According to DFT (r2SCAN), CdZn3Si4As8 (C2, #5) has a formation energy of -0.25 eV/atom.
According to rev-vdW-DF2, Ta3V3Si2 (R32) has a formation energy of -0.32 eV/atom.